Computed values

GGA-PBEsol run on Al4AuCu (space group Cccm, #66), -1.2% strain applied along the [100] axis finished: density of states within about 0.4 eV of the Fermi energy = 0.344 states/eV per atom, E(ε) − E(0) = 1.018 meV atom⁻¹, tension-positive uniaxial stress = -2.129 GPa
rev-vdW-DF2 run on NbSe4V (space group P21/c, #14), FM finished: density of states within about 0.4 eV of the Fermi energy = 0.623 states/eV per atom, spin polarisation of the electronic states near the Fermi level = 23.20 %, maximum atom-resolved spin moment = 1.305 μ_B
PW91 run on Mn7Pd6Pt (space group P4/mmm, #123) finished: density of states within about 0.4 eV of the Fermi energy = 0.424 states/eV per atom, spin polarisation of the electronic states near the Fermi level = -32.57 %, maximum atom-resolved spin moment = 4.083 μ_B
GGA-PBE run on ordered Ge0.5Si3Sn0.5C3 (space group R3m, #160), -1% strain applied along the [11-20] axis finished: density of states within about 0.4 eV of the Fermi energy = 0.129 states/eV per atom, E(ε) − E(0) = 0.933 meV atom⁻¹, tension-positive uniaxial stress = -2.959 GPa
r²SCAN run on CsTeSeO6 (space group Imma) finished: density of states within about 0.4 eV of the Fermi energy = 0.083 states/eV per atom
GGA-PBEsol run on GaMg14W (space group Amm2, #38) finished: density of states within about 0.4 eV of the Fermi energy = 0.542 states/eV per atom
LDA run on tyrrellite (Co2CuSe4) finished: density of states within about 0.4 eV of the Fermi energy = 0.434 states/eV per atom
PBE+D3(BJ) run on TaMo3S6Se2 (space group Pm), -2% biaxial strain in the (001) plane (remark: doubtful) finished: density of states within about 0.4 eV of the Fermi energy = 0.276 states/eV per atom
GGA-PBEsol run on MnPtGe (space group P63/mmc), no spin (remark: doubtful) finished: density of states within about 0.4 eV of the Fermi energy = 1.589 states/eV per atom
revPBE run on Co2NiSi2V (space group P21/m, #11) finished: density of states within about 0.4 eV of the Fermi energy = 0.867 states/eV per atom
PBE+D3(BJ) run on AsPTe4Zr5 (space group R3m, #160), +2% equibiaxial strain in (0001) finished: density of states within about 0.4 eV of the Fermi energy = 0.374 states/eV per atom, E(ε) − E(0) = 7.588 meV atom⁻¹, mean in-plane stress (negative in compression) = 2.575 GPa
GGA-PBE run on CaMn3V4O12 (space group Im-3) finished: density of states within about 0.4 eV of the Fermi energy = 0.427 states/eV per atom, spin polarisation of the electronic states near the Fermi level = 77.65 %, maximum atom-resolved spin moment = 3.954 μ_B
LDA run on Al5Cu (space group P-3m1, #164), -1.5% strain applied along the [0001] axis finished: density of states within about 0.4 eV of the Fermi energy = 0.361 states/eV per atom
PBEsol+SOC run on LiSnSr (space group P63/mmc, #194), +1.5% equibiaxial strain in (0001) (remark: doubtful) finished: density of states within about 0.4 eV of the Fermi energy = 0.215 states/eV per atom
TPSS run on ordered Zr0.5Ti0.5Si2 (space group C2/m, #12), -1% equibiaxial strain in (010) finished: density of states within about 0.4 eV of the Fermi energy = 0.308 states/eV per atom
SCAN run on N6Nb5Zr (space group R32, #155) finished: density of states within about 0.4 eV of the Fermi energy = 0.272 states/eV per atom
GGA-PBE run on HfB12 (space group Fm-3m) finished: density of states within about 0.4 eV of the Fermi energy = 0.097 states/eV per atom
rSCAN run on HfO8Ta3 (space group P4/mmm, #123) (remark: doubtful) finished: density of states within about 0.4 eV of the Fermi energy = 0.748 states/eV per atom
GGA-PBE run on ordered Mo0.5W0.5AlN2 (space group P3m1, #156) finished: density of states within about 0.4 eV of the Fermi energy = 0.581 states/eV per atom
LDA run on VW2N3 (space group R32), -2.4% biaxial strain in the (0001) plane finished: density of states within about 0.4 eV of the Fermi energy = 0.452 states/eV per atom, E(ε) − E(0) = 29.36 meV atom⁻¹, mean in-plane stress (negative in compression) = -21.54 GPa
PBEsol+D3(BJ) run on CsO6Te2 (space group Fd-3m, #227) finished: density of states within about 0.4 eV of the Fermi energy = 0.072 states/eV per atom
AM05 run on Si11Sn (space group C222, #21) finished: density of states within about 0.4 eV of the Fermi energy = 0.368 states/eV per atom
optB88-vdW run on WMo2ReS8 (space group Cm), -1.5% uniaxial strain along [010] finished: density of states within about 0.4 eV of the Fermi energy = 0.229 states/eV per atom
rSCAN run on CuMn5Se6 (space group R-3, #148) (remark: not the ground state) finished: density of states within about 0.4 eV of the Fermi energy = 0.377 states/eV per atom, spin polarisation of the electronic states near the Fermi level = 50.98 %, maximum atom-resolved spin moment = 4.243 μ_B
revTPSS run on yavapaiite-type BaMoO8P2 (remark: doubtful) finished: density of states within about 0.4 eV of the Fermi energy = 0.225 states/eV per atom, spin polarisation of the electronic states near the Fermi level = 99.95 %
GGA-PBE run on ordered VTa0.5Nb0.5O4 (space group Pm, #6), FM finished: density of states within about 0.4 eV of the Fermi energy = 0.429 states/eV per atom, spin polarisation of the electronic states near the Fermi level = 64.26 %, maximum atom-resolved spin moment = 1.203 μ_B
r²SCAN run on NbO4W (space group Pmn21, #31) finished: density of states within about 0.4 eV of the Fermi energy = 0.405 states/eV per atom
LDA run on EuO2Sr (space group P2/m, #10), +3.6% strain applied along the [001] axis finished: density of states within about 0.4 eV of the Fermi energy = 0.608 states/eV per atom, spin polarisation of the electronic states near the Fermi level = 78.54 %, maximum atom-resolved spin moment = 6.705 μ_B
GGA-PBE run on MnPt6Si (space group P4/mmm, #123) (remark: not the ground state) finished: density of states within about 0.4 eV of the Fermi energy = 0.669 states/eV per atom
WC run on Cu5W (space group P6322, #182), external pressure of 6 GPa finished: density of states within about 0.4 eV of the Fermi energy = 0.635 states/eV per atom
GGA-PBE run on FeO12TaV4 (space group Cmmm, #65) (remark: not the ground state) finished: density of states within about 0.4 eV of the Fermi energy = 0.499 states/eV per atom, spin polarisation of the electronic states near the Fermi level = 36.00 %, maximum atom-resolved spin moment = 3.414 μ_B
LDA run on AgAs2CuS2 (space group Pmn21, #31), +1% biaxial strain parallel to (001), zero out-of-plane strain finished: density of states within about 0.4 eV of the Fermi energy = 0.091 states/eV per atom